Calculations on random substitution of yttrium by aluminum in AlY (No. 63) (concentration 12% on the yttrium sublattice, 6.2 per 100 sites overall) with PBEsol (remark: even the perfect host changes shape in PBEsol, so it may not keep this structure; the lattice partly rebuilt itself on relaxing; a cell changed shape, which a film might not allow) yield a shortest Y–Y distance of 3.19 Å, a minimum interatomic distance r_min for Y-Al pairs of 2.90 Å and a shortest Al–Al distance of 2.56 Å.